Computed values

compound  symmetry  theory  result
BaAu6Sn2  P4/mmm  r2SCAN  nearest neighbours (Au–Sn) 2.75 Å; nearest neighbours (Au–Au) 2.89 Å; nearest neighbours (Ba–Au) 3.67 Å
Sc$_6$IrIn$_5$  Immm  r2SCAN  electrons per atom (filled shells, Sc 3d) 1.9; band centre from the Fermi level (filled shells, Sc 3d) -1.82 eV; electrons per atom (filled shells, Ir 5d) 8.0; band centre from the Fermi level (filled shells, Ir 5d) -2.92 eV; electrons per atom (filled shells, In 5s) 1.1; band centre from the Fermi level (filled shells, In 5s) -6.05 eV
Y$_8$P$_3$NS$_3$  R$\bar{3}$m  r2SCAN  resistivity times mean free path along worst axis 24.4 ×10⁻¹⁶ Ω m²
LaAuIn$_2$  I4/mmm  r2SCAN  colour CIELAB (L*) 86; colour CIELAB (a*) -1; colour CIELAB (b*) 9; colour CIELAB (C*) 10
TiCoOsAl  F$\bar{4}$3m  r2SCAN  r2SCAN gap without the coupling 0.22 eV
Mg$_4$Rh$_7$Ge$_6$  Im$\bar{3}$m  r2SCAN  colour CIELAB (L*) 78; colour CIELAB (a*) 0.00; colour CIELAB (b*) -1; colour CIELAB (C*) 1
CoSnF$_6$·6H$_2$O  P$\bar{1}$  r²SCAN+U+rVV10  other spins edge below the valence band top 0.59 eV; other spins edge above the conduction band bottom 0.02 eV
Ra2ScReO6  Fm-3m  r2SCAN  volume 14 Å³ per atom